DFT results

Within AMSET without the carriers' screening of phonons (r2SCAN's bands fitted to HSE06's, with spin-orbit coupling), AgAuAs2Te2 [P-1] is found to have a Seebeck coefficient calculated with AMSET at 600 K and a hole concentration of 10¹⁹ cm⁻³ of 396 μV K⁻¹.